{"compound": "(010) VHfO4 surface", "space_group": "P2/c", "system": "5.1 Å thick layer", "method": "PBEsol", "net moment [μB/atom]": 0.17}
{"compound": "(001) FeCa2N2 surface", "space_group": "C2/m", "system": "22.5 Å thick layer", "method": "HSE06", "remark": "not the ground state", "net moment [μB/atom]": 0.50}
{"compound": "(10-11) Sn4Mn6LaGe2 surface", "space_group": "P6/mmm", "system": "12.2 Å thick layer", "method": "LDA", "net moment [μB/atom]": 1.14}
{"compound": "AlCo6Fe5", "space_group": "C2/m", "method": "PBEsol", "net moment [μB/atom]": 1.92}
{"compound": "Ga2CrTi2", "space_group": "P4/mbm", "method": "PBEsol+SOC", "net moment [μB/atom]": 0.28}
{"compound": "Fe4Co3", "system": "(001) film, about 10 Å thick ({100} on the underlying cubic axes), with Mn for the outermost Fe", "method": "PBEsol", "net moment [μB/atom]": 2.63}
{"compound": "(101) Ni5Pt4Ir surface", "space_group": "P4/mmm", "system": "10.6 Å thick layer", "method": "PBEsol", "net moment [μB/atom]": 0.33}
{"compound": "(001) Pd8Fe2Cr surface", "space_group": "C2/m", "system": "11.6 Å thick layer", "method": "HSE06", "remark": "not the ground state", "net moment [μB/atom]": 1.15}
{"compound": "(110) Al2Fe3B2 surface", "space_group": "Cmmm", "system": "11.4 Å thick layer", "method": "optB88-vdW", "net moment [μB/atom]": 0.40}
{"compound": "HfCrS2Te2", "space_group": "P2/m", "system": "sheet, 1 layer", "method": "r2SCAN+rVV10", "net moment [μB/atom]": 0.44}
{"compound": "Pd2RhFe3", "space_group": "Cmmm", "method": "r²SCAN", "net moment [μB/atom]": 1.79}
{"compound": "(11-20) CrSrF6 surface", "space_group": "R-3m", "system": "10.7 Å thick layer", "method": "PBEsol", "remark": "doubtful: two programs disagree under PBEsol", "net moment [μB/atom]": 0.25}
{"compound": "FeSbTe", "space_group": "Pnma", "method": "PBEsol", "remark": "not the ground state", "net moment [μB/atom]": 0.78}
{"compound": "Fe8Ga", "space_group": "I4/mmm", "system": "(110) surface, 6.0 Å film", "method": "PBEsol", "net moment [μB/atom]": 2.10}
{"compound": "CoAu8", "space_group": "I4/mmm", "method": "r²SCAN", "remark": "not the ground state; doubtful: the run may have ended in a false, metastable or unconverged electronic or spin state", "net moment [μB/atom]": 0.24}
{"compound": "(100) AlMnCr surface", "space_group": "I4mm", "system": "7.1 Å thick layer", "method": "MS1", "remark": "doubtful", "net moment [μB/atom]": 0.75}
{"compound": "(10-11) Co2Fe5 surface", "space_group": "R-3m", "system": "10.1 Å thick layer", "method": "PBEsol", "net moment [μB/atom]": 2.36}
{"compound": "Cu5Co2", "space_group": "C2/m", "method": "r2SCAN+rVV10", "net moment [μB/atom]": 0.50}
{"compound": "V2FePt3", "space_group": "Cmmm", "system": "(010) surface, 17.0 Å film", "method": "PBEsol", "remark": "not the ground state; doubtful", "net moment [μB/atom]": 0.21}
{"compound": "Ni5PdFe2", "space_group": "Pbam", "method": "r²SCAN", "net moment [μB/atom]": 1.27}
{"compound": "(100) AuCo2Zr2 surface", "space_group": "P4/mbm", "system": "3.4 Å thick layer", "method": "PBEsol", "net moment [μB/atom]": 0.19}
{"compound": "Ni2Cu2Fe2Pd", "space_group": "P-1", "method": "PBEsol", "net moment [μB/atom]": 0.97}
{"compound": "Ga5Co4Mn", "space_group": "P4/mmm", "method": "HSE06", "net moment [μB/atom]": 0.65}
{"compound": "Ni2CoFe3Mn6", "space_group": "Cm", "method": "HSE06", "net moment [μB/atom]": 2.80}